DFT results

At the rev-vdW-DF2 level, surface-bound C6H6 on the (110) facet of molybdenum (1.75 nm² cell) (remark: at best metastable in rev-vdW-DF2; a forced packing, past saturation) shows a φ (coverage 3.4 nm⁻²) of 3.41 eV and an average QTAIM (Bader) charge per adsorbate at 3.4 nm⁻² of -0.95 e.

At the rev-vdW-DF2 level, an adlayer of CH3C on Al-terminated RuAl(100) (1.07 nm² cell) shows a φ (coverage 7.4 nm⁻²) of 3.63 eV, an average QTAIM (Bader) charge per adsorbate at 7.4 nm⁻² of -1.73 e, a φ (coverage 8.4 nm⁻²) of 3.53 eV and an average QTAIM (Bader) charge per adsorbate at 8.4 nm⁻² of -1.77 e.

According to rev-vdW-DF2, Li adatom on free-standing 1L 1H-TaS2 with one top-face S atom exchanged for O (where it lands from above, in a periodic sheet of 48 atoms) has a φ on the metal-atom side of 5.55 eV.

According to rev-vdW-DF2, an adlayer of SiF on the Si-terminated (10-12) surface of TaSi2 (1.53 nm² cell) (remark: the surface itself rearranges; lies above a mixture of thinner and denser layers in rev-vdW-DF2) has a φ (coverage 5.9 nm⁻²) of 5.85 eV and an average QTAIM (Bader) charge per adsorbate at 5.9 nm⁻² of -0.16 e.

According to r2SCAN+rVV10, an inhibitor layer of butyltrihydroxysilane (bound by Si(nBu)(OH)3 → SiC4H11O3* + ½ H2) on clean Cu(111) (1.48 nm² cell, 0.7 molecules per nm²) has an E_vac − E_F of 4.38 eV.

According to r2SCAN+rVV10, coherently strained Os on Al(110) (3 monolayers) (remark: the first layer mixes with or tears the substrate; a form with a torn or sheared substrate is lower) has an E_vac − E_F of 4.39 eV, a minimum first-layer–substrate Al distance of 2.59 Å, a top-layer spin magnetic moment per atom (Hirshfeld, absolute value) of 0.00 μ_B and a d-band centre of the outermost atomic layer, referenced to the Fermi energy of -1.76 eV.

According to r2SCAN, a free-standing (0001) nanofilm (thickness 0.99 nm) of tungsten carbide (WC) (P-6m2) (7 atomic layers, both faces W-terminated) (remark: this method missed its lab check on elements' work functions) has an electron work function of 5.08 eV.

According to rev-vdW-DF2, an adlayer of atomic C on Si-terminated PtSi(011) (axes b < a < c) (1.58 nm² cell) has a φ (coverage 0.6 nm⁻²) of 5.03 eV, an average QTAIM (Bader) charge per adsorbate at 0.6 nm⁻² of -1.64 e, a φ (coverage 2.5 nm⁻²) of 4.99 eV, an average QTAIM (Bader) charge per adsorbate at 2.5 nm⁻² of -1.70 e, a φ (coverage 5.1 nm⁻²) of 4.89 eV and an average QTAIM (Bader) charge per adsorbate at 5.1 nm⁻² of -1.69 e.

According to rev-vdW-DF2, one Ni atom on a free-standing trigonal-prismatic (1H) TaS2 monolayer lacking one S atom in the upper face and the S atom directly beneath it (where it lands, in a periodic sheet of 46 atoms) has a φ on the metal-atom side of 5.87 eV.

According to rev-vdW-DF2, CH3(ads) on CoAl(110), mixed Al–Co termination (0.91 nm² cell) (remark: a forced packing, past saturation; the program warned about an electronic state) has a φ (coverage 12.1 nm⁻²) of 4.57 eV and an average QTAIM (Bader) charge per adsorbate at 12.1 nm⁻² of -0.61 e.

According to rev-vdW-DF2, a layer of CN adsorbed on the nitrogen-terminated (10-11) face of epsilon-TaN (1.12 nm² cell) has a φ (coverage 4.5 nm⁻²) of 5.73 eV, an average QTAIM (Bader) charge per adsorbate at 4.5 nm⁻² of -0.97 e, a φ (coverage 5.4 nm⁻²) of 6.00 eV, an average QTAIM (Bader) charge per adsorbate at 5.4 nm⁻² of -0.89 e, a φ (coverage 7.1 nm⁻²) of 6.80 eV and an average QTAIM (Bader) charge per adsorbate at 7.1 nm⁻² of -0.61 e.

According to rev-vdW-DF2, an adlayer of CH3C on Ru/Si-terminated CsCl-type RuSi(110) (0.97 nm² cell) has a φ (coverage 6.2 nm⁻²) of 4.08 eV, an average QTAIM (Bader) charge per adsorbate at 6.2 nm⁻² of -1.15 e, a φ (coverage 7.2 nm⁻²) of 3.98 eV, an average QTAIM (Bader) charge per adsorbate at 7.2 nm⁻² of -1.22 e, a φ (coverage 8.2 nm⁻²) of 3.83 eV and an average QTAIM (Bader) charge per adsorbate at 8.2 nm⁻² of -1.16 e.

At the rev-vdW-DF2 level, an adlayer of NH2 on the Si-terminated (10-12) surface of NbSi2 (1.53 nm² cell) (remark: the surface itself rearranges; may be far too high, as forms that rebuild the surface were set aside) shows a φ (coverage 15.6 nm⁻²) of 2.42 eV and an average QTAIM (Bader) charge per adsorbate at 15.6 nm⁻² of -0.78 e.

At the r2SCAN level, a freestanding [100]-oriented nanowire, 0.55 nm in diameter, of titanium disilicide (TiSi2) (Cmcm) (6 atoms per repeat, as Ti2Si4) (remark: this method missed its lab check on elements' work functions; magnetic here, unlike the bulk, perhaps spuriously) shows an electron work function of 3.77 eV.

At the r2SCAN+rVV10 level, the clean Pt(110) surface after uptake of 6.9 Cl atoms/nm² (0.87 nm² cell) (remark: its electronic state is in doubt; r2SCAN+rVV10's magnetism here may be an artefact; this method missed its lab check on level shifts) shows a φ of 6.34 eV and a work function change relative to the unmodified surface of 1.00 eV.

According to r2SCAN, a free-standing 3 nm thick (100) film of NiAl (Pm-3m) (21 atomic layers, both faces Al-terminated) (remark: this method missed its lab check on elements' work functions) has an electron work function of 3.91 eV.